Computed values

Formula	Symmetry	System	Theory	Remark	Result
PtCo2V	P4/mmm	point defect v_Co×, 32 atoms per supercell	DFT (r2SCAN)	doubtful	density of states within about 0.4 eV of the Fermi level 0.732 states/eV per atom; spin polarisation near the Fermi level -74.77 %; net spin moment of the cell 6.096 μB; largest spin moment on one atom 1.742 μB
Cd2HgZnTe4	Amm2	B substituting for Zn, 1 in 4	DFT (LDA)	-	theoretical gap between filled and empty levels 0.000 eV
AlGa5P5Sb	Pmm2	point defect V_Ga× (site 2 of 5), 24 atoms per supercell	HSE03	doubtful	theoretical widest gap near the Fermi level 0.592 eV; net spin moment of the cell 0.250 μB; largest spin moment on one atom 0.218 μB
Cr3Mo4	I4/mmm	point defect Sb_Cr (8-fold site), sublattice concentration 1/15	DFT (r2SCAN)	doubtful	substitution energy 0.92 eV
MgCd2S3	P3m1	-	HSE06@PBE	-	theoretical widest gap near the Fermi level 2.492 eV; theoretical gap between filled and empty levels 2.492 eV
Pd3Se2	R32	-	DFT (r2SCAN)	doubtful: it includes the strain energy of another functional's geometry	energy of formation -0.29 eV/atom
CoSrO6At	P312	-	DFT-PBEsol	-	elastic constant C33 112.2 GPa; elastic constant C44 41.54 GPa; Poisson's ratio (Hill average) 0.298; longitudinal speed of sound in a polycrystal 5.178 km/s; transverse speed of sound in a polycrystal 2.780 km/s; elastic Debye temperature 384.7 K
AlIrTcTa	F-43m	(110)-oriented surface, film thickness 10.9 Å	DFT (r2SCAN)	-	density of states within about 0.2 eV of the Fermi level 0.434 states/eV per atom